Q: What does r²SCAN give for Bi$_{\mathrm{Pt}}$ in tetragonal Pt$_2$Si (1 out of 32)?
A: The ΔE$_{sub}$ is 4.43 eV.

Q: What does PET-OMAD-S (machine-learned potential) give for Cu$_{\mathrm{Ag}}$ (14-fold site) in SrAg$_6$Sn$_2$ (P4/mmm) (1 out of 24)?
A: The ΔE$_{sub}$ is 0.23 eV.